Computed values

| Crystal | Symmetry | System | Functional | Remark | Result |
|---|---|---|---|---|---|
| PdCo5 | P-6m2 | Fe substituting for Co (site 3 of 3), 20% Fe | DFT-PBEsol | - | density of states within about 0.4 eV of the Fermi level 1.012 states/eV per atom; spin polarisation near the Fermi level -58.05 %; net spin moment of the cell 9.63 μB; largest spin moment on one atom 2.654 μB |
| triclinic InGa₂Al₃As₂P₄ | P1, triclinic | neutral Ga antisite on the Al site (GaAl) (site 2 of 3), 36-atom host supercell, chemical potentials taken from the elemental phases | r²SCAN+D4 | doubtful: it includes the strain energy of another functional's geometry | formation energy 0.40 eV |
| hexagonal RbSrCO₃F (11-20) surface | P-6m2, hexagonal | thickness t = 5.3 Å | DFT (r2SCAN) | - | surface energy 0.50 J/m2 |
| monoclinic yttrium pyrogermanate (Y₂Ge₂O₇) | C2/m, monoclinic | - | DFT-PBEsol | - | formation energy -2.71 eV/atom |